[r²SCAN] HfZrO4 in #7, H interstitial defect adjacent to an O vacancy (H(i)–V(O)), polar orthorhombic phase, Hf and Zr in alternate (001) planes, charge +1, on the O site with 2 Hf at 2.04 to 2.14 Å and 1 Zr at 2.17 Å (remark: such values missed their lab check; the H fills the vacancy): initial-state chemical shift of the oxygen 1s binding energy for one atom 2.4 Å from the centre of the defect, referenced to the perfect lattice = 0.32 eV, initial-state chemical shift of the oxygen 1s binding energy for one atom 2.6 Å from the centre of the defect, referenced to the perfect lattice = 0.28 eV, mean initial-state O 1s binding energy shift of 3 atoms at 2.7 Å from the defect centre, relative to the pristine crystal = 0.22 eV, mean initial-state O 1s binding energy shift of 2 atoms at 2.8 Å from the defect centre, relative to the pristine crystal = 0.19 eV, initial-state chemical shift of the oxygen 1s binding energy for one atom 2.9 Å from the centre of the defect, referenced to the perfect lattice = 0.16 eV, initial-state chemical shift of the oxygen 1s binding energy for one atom 3.0 Å from the centre of the defect, referenced to the perfect lattice = 0.16 eV
[r²SCAN] monoclinic HfO2, Sn-for-Hf substitution adjacent to a Si-for-Hf substitution (Sn(Hf)–Si(Hf)), charge -2 (remark: such values missed their lab check): initial-state O 1s core-level binding energy shift relative to the pristine crystal for an atom 3.0 Å from the defect center (higher value of 2 inequivalent site types at that distance) = 0.12 eV, initial-state chemical shift of the oxygen 1s binding energy for one atom 3.1 Å from the centre of the defect, referenced to the perfect lattice = -0.66 eV, initial-state chemical shift of the oxygen 1s binding energy for one atom 3.7 Å from the centre of the defect, referenced to the perfect lattice = -0.78 eV, oxygen 1s initial-state core-level shift (CLS) in binding energy with respect to the pristine crystal, for the one atom with the lower value among 2 inequivalent types 3.8 Å from the center of the defect = -1.38 eV, initial-state O 1s core-level binding energy shift relative to the pristine crystal for an atom 3.8 Å from the defect center (higher value of 2 inequivalent site types at that distance) = -0.18 eV, initial-state chemical shift of the oxygen 1s binding energy for one atom 3.9 Å from the centre of the defect, referenced to the perfect lattice = -0.30 eV
[r²SCAN] α-quartz SiO2 in P3221, B on Si's site next to P on Si's site, charge 0 (remark: such values missed their lab check): initial-state chemical shift of the oxygen 1s binding energy for one atom 0.7 Å from the centre of the defect, referenced to the perfect lattice = -1.10 eV, initial-state chemical shift of the oxygen 1s binding energy for one atom 2.1 Å from the centre of the defect, referenced to the perfect lattice = -0.37 eV, oxygen 1s initial-state core-level shift (CLS) in binding energy with respect to the pristine crystal, for the one atom with the lower value among 2 inequivalent types 2.4 Å from the center of the defect = -0.30 eV, initial-state O 1s core-level binding energy shift relative to the pristine crystal for an atom 2.4 Å from the defect center (higher value of 2 inequivalent site types at that distance) = 0.87 eV, initial-state chemical shift of the oxygen 1s binding energy for one atom 2.5 Å from the centre of the defect, referenced to the perfect lattice = -0.36 eV, initial-state chemical shift of the oxygen 1s binding energy for one atom 2.8 Å from the centre of the defect, referenced to the perfect lattice = 0.89 eV
[r²SCAN] rutile SnO2 in P42/mnm, Bi on Sn's site, charge +1 (remark: such values missed their lab check): mean initial-state O 1s binding energy shift of 6 atoms at 2.1 Å from the defect centre, relative to the pristine crystal = 0.87 eV, mean initial-state O 1s binding energy shift of 4 atoms at 3.6 Å from the defect centre, relative to the pristine crystal = 0.34 eV
[r²SCAN] monoclinic ZrO2 in P21/c, Si on Zr's site next to interstitial F, charge -1 (remark: such values missed their lab check): initial-state chemical shift of the oxygen 1s binding energy for one atom 4.4 Å from the centre of the defect, referenced to the perfect lattice = -0.44 eV
[r²SCAN] sapphire (Al2O3), O vacancy adjacent to a Cl-for-O substitution (V(O)–Cl(O)), charge +1 (remark: such values missed their lab check): initial-state chemical shift of the oxygen 1s binding energy for one atom 3.5 Å from the centre of the defect, referenced to the perfect lattice = 0.53 eV, initial-state chemical shift of the oxygen 1s binding energy for one atom 3.6 Å from the centre of the defect, referenced to the perfect lattice = 0.41 eV, initial-state chemical shift of the oxygen 1s binding energy for one atom 4.0 Å from the centre of the defect, referenced to the perfect lattice = 0.44 eV, initial-state chemical shift of the oxygen 1s binding energy for one atom 4.1 Å from the centre of the defect, referenced to the perfect lattice = 0.64 eV
[r²SCAN] cubic In2O3, In vacancy adjacent to a Sn-for-In substitution (V(In)–Sn(In)), charge -2, on the In site with 6 O at 2.18 Å and the In site with 6 O at 2.13 to 2.23 Å (remark: such values missed their lab check): initial-state chemical shift of the oxygen 1s binding energy for one atom 3.6 Å from the centre of the defect, referenced to the perfect lattice = -0.25 eV, mean initial-state O 1s binding energy shift of 2 atoms at 3.9 Å from the defect centre, relative to the pristine crystal = -1.60 eV
[r²SCAN] InGaZnO4 in #10, O self-interstitial adjacent to a Mg-for-Zn substitution (O(i)–Mg(Zn)), Ga and Zn ordered in rows, charge -2 (remark: such values missed their lab check): oxygen 1s initial-state core-level shift (CLS) in binding energy with respect to the pristine crystal, for the one atom with the lower value among 2 inequivalent types 3.1 Å from the center of the defect = -1.19 eV, initial-state O 1s core-level binding energy shift relative to the pristine crystal for an atom 3.1 Å from the defect center (higher value of 2 inequivalent site types at that distance) = -0.96 eV, initial-state chemical shift of the oxygen 1s binding energy for one atom 3.4 Å from the centre of the defect, referenced to the perfect lattice = -1.38 eV
[r²SCAN] beta-Ga2O3, Ga self-interstitial adjacent to a N-for-O substitution (Ga(i)–N(O)), charge 0, on the O site with 3 Ga at 1.84 to 1.94 Å (remark: such values missed their lab check): initial-state chemical shift of the oxygen 1s binding energy for one atom 4.7 Å from the centre of the defect, referenced to the perfect lattice = 0.32 eV, initial-state chemical shift of the oxygen 1s binding energy for one atom 5.9 Å from the centre of the defect, referenced to the perfect lattice = 0.31 eV
[r²SCAN] ZnO, F-for-O substitution (F(O)), charge +1 (remark: such values missed their lab check): mean initial-state O 1s binding energy shift of 11 atoms at 3.2 Å from the defect centre, relative to the pristine crystal = 0.52 eV
[r²SCAN] anatase TiO2 in #141, H interstitial defect (H(i)), charge +1 (remark: such values missed their lab check): mean initial-state O 1s binding energy shift of 2 atoms at 3.2 Å from the defect centre, relative to the pristine crystal = 0.06 eV, initial-state chemical shift of the oxygen 1s binding energy for one atom 3.7 Å from the centre of the defect, referenced to the perfect lattice = 0.14 eV, mean initial-state O 1s binding energy shift of 2 atoms at 4.0 Å from the defect centre, relative to the pristine crystal = 0.25 eV, initial-state chemical shift of the oxygen 1s binding energy for one atom 4.4 Å from the centre of the defect, referenced to the perfect lattice = 0.24 eV